First-principles data

According to HSE06 at r2SCAN's lattice, Cl on C's site next to interstitial N in 4H-SiC (P63mc) (4H polytype, charge 0, Cs symmetry, local vibrational mode: the only one found about its light atoms) has a harmonic frequency of 1175 cm^-1.
According to RPBE//r2SCAN+rVV10, the reaction Cl* + H* → HCl(g) (recombinative desorption; both atoms leave one Ge atom) with both atoms from the first of two neighbouring top atoms that aren't dimerised (GeH-Cl and SnH-H) on otherwise hydrogen-covered germanium (001)-(2×1) surface (2.56 nm² cell) (remark: not checked against measurements) has a ΔE to the non-interacting products (reaction energy) of 0.59 eV, a reaction energy to the adsorbed products, before desorption of 0.55 eV and an E_des (product) of 0.05 eV.
According to optB88-vdW//r2SCAN+rVV10, MoCl5 adsorbed on a full inhibitor layer of trimethoxy(phenyl)silane (bound by SiPh(OMe)3 → SiC8H11O2* + CH3O*; 1.1 per nm²), less one molecule per cell, on clean TiN (100) facet (1.78 nm² cell) (remark: not checked against measurements) has an energy change on adsorption of the intact molecule (negative if bound) of -6.48 eV.
According to scalar-relativistic Hartree-Fock, a free pair of neutral yttrium and lutetium atoms (lowest electronic state found, head-on collision, by centre-of-mass energy) (remark: not checked against measurements) has a turning-point distance for a collision energy of 1 eV of 2.405 Å, a turning-point distance for a collision energy of 3 eV of 2.157 Å, a turning-point distance for a collision energy of 10 eV of 1.812 Å, a turning-point distance for a collision energy of 30 eV of 1.505 Å, a turning-point distance for a collision energy of 100 eV of 1.190 Å and a turning-point distance for a collision energy of 300 eV of 0.936 Å.